P6<sub>3</sub>/mmc La (0001)/P2<sub>1</sub>/c HfO<sub>2</sub> (10-1) junction | r2SCAN+rVV10 | minimum interfacial distance: 2.32 Å | interface dipole potential: 0.314 eV
P6<sub>3</sub>/mmc Ta<sub>3</sub>AlC<sub>2</sub> (0001)/R-3m CaCN<sub>2</sub> (11-20) junction, coincidence cell 2 | r2SCAN+rVV10 | minimum interfacial distance: 2.08 Å | interface dipole potential: 2.77 eV
P3<sub>1</sub>21 GaPO<sub>4</sub> (10-12)/P3<sub>2</sub>21 SiO<sub>2</sub> (10-11) junction, coincidence cell 2 | r2SCAN+rVV10 | minimum interfacial distance: 1.65 Å
P4<sub>2</sub>/mnm IrO<sub>2</sub> (110)/Ibam Ba<sub>2</sub>ZnSb<sub>2</sub> (010) junction | r2SCAN+rVV10 | minimum interfacial distance: 2.23 Å | interface dipole potential: 3.43 eV
Fm-3m Au(111) on Pnma GeS(100) | r2SCAN+rVV10 | minimum interfacial distance: 2.67 Å | interface dipole potential: 0.735 eV
Fm-3m Ag (110)/C2/c GdNbO<sub>4</sub> (010) junction | r2SCAN+rVV10 | minimum interfacial distance: 2.34 Å | interface dipole potential: 0.402 eV
P-3m1 PtSe<sub>2</sub> (0001)/C2/m Zn<sub>2</sub>V<sub>2</sub>O<sub>7</sub> (021) junction | r2SCAN+rVV10 | minimum interfacial distance: 2.73 Å | interface dipole potential: -0.856 eV
Fddd TiGe<sub>2</sub> (001)/Fm-3m CaSe (100) junction | r2SCAN+rVV10 | minimum interfacial distance: 2.70 Å | interface dipole potential: 1.14 eV
I4<sub>1</sub>/amd YSi<sub>2</sub> (001)/I4<sub>1</sub>/a BaAu<sub>2</sub>O<sub>4</sub> (110) junction | r2SCAN+rVV10 | minimum interfacial distance: 1.59 Å | interface dipole potential: -0.108 eV
Fm-3m Cu(111) on Fdd2 PdF4(110) | r2SCAN+rVV10 | minimum interfacial distance: 1.91 Å | interface dipole potential: -3.51 eV
Pm-3m Sr<sub>3</sub>SnO (110)/Pm-3m Ni<sub>3</sub>Si (110) junction | r2SCAN+rVV10 | minimum interfacial distance: 2.69 Å
Cmcm NbB (010)/I4/mmm Ba<sub>2</sub>ZrO<sub>4</sub> (001) junction, coincidence cell 2 | r2SCAN+rVV10 | minimum interfacial distance: 2.07 Å | interface dipole potential: 3.28 eV
Fm-3m NiSi<sub>2</sub> (111)/P6<sub>3</sub>/m Sr<sub>3</sub>GaN<sub>3</sub> (0001) junction | r2SCAN+rVV10 | minimum interfacial distance: 1.83 Å | interface dipole potential: 2.56 eV
Pm-3m K<sub>3</sub>OI (100)/P-43m Cu<sub>3</sub>TaS<sub>4</sub> (100) junction | r2SCAN+rVV10 | minimum interfacial distance: 1.79 Å
Pnma SrIn2O4(001) on F-43m BP(100) | r2SCAN+rVV10 | minimum interfacial distance: 1.48 Å | interface dipole potential: -1.89 eV
P63/mmc Ti(0001) on I4/mmm SrO2(001) | r2SCAN+rVV10 | minimum interfacial distance: 1.87 Å | interface dipole potential: 1.83 eV
Pnma PtSi (100)/Fd-3m Ge (111) junction | r2SCAN+rVV10 | minimum interfacial distance: 2.36 Å | interface dipole potential: -0.121 eV
P63/mmc Nb2GaC(10-10) on F-43m CdTe(110) | r2SCAN+rVV10 | minimum interfacial distance: 2.60 Å | interface dipole potential: -0.105 eV
R32 Ga<sub>7</sub>Te<sub>10</sub> (01-12)/P3<sub>1</sub>21 AlAsO<sub>4</sub> (01-12) junction | r2SCAN+rVV10 | minimum interfacial distance: 1.78 Å
Fm-3m Ca (111)/P6<sub>3</sub>/mmc CaIn<sub>2</sub>P<sub>2</sub> (0001) junction, coincidence cell 3 | r2SCAN+rVV10 | minimum interfacial distance: 3.18 Å | interface dipole potential: -1.33 eV
Pmmn CuTe (001)/R-3m B<sub>6</sub>O (10-11) junction | r2SCAN+rVV10 | minimum interfacial distance: 2.26 Å | interface dipole potential: -0.782 eV
Fm-3m TbTe(100) on Fd-3m Lu2Ti2O7(100) | r2SCAN+rVV10 | minimum interfacial distance: 2.00 Å | interface dipole potential: -2.26 eV
Fm-3m Au (100)/P4/nmm PrOI (001) junction | r2SCAN+rVV10 | minimum interfacial distance: 3.16 Å | interface dipole potential: 0.865 eV
Fm-3m Pb (110)/P6<sub>3</sub>/mmc Al<sub>5</sub>C<sub>3</sub>N (0001) junction | r2SCAN+rVV10 | minimum interfacial distance: 2.99 Å | interface dipole potential: 0.390 eV